First-principles data

- rhombohedral AlIn₂GaO₆ (aluminum indium gallium oxide) [R3]: LDA cell volume per atom 11 A^3/atom
- L12 scandium trialuminide: GGA-PBEsol cell volume per atom 17 A^3/atom
- tetragonal In₅PAs₄ [I-4m2]: GGA-PBE cell volume per atom 29 A^3/atom
- tetragonal Pb₅S₂Se₂Te [I-4m2]: r²SCAN cell volume per atom 35 A^3/atom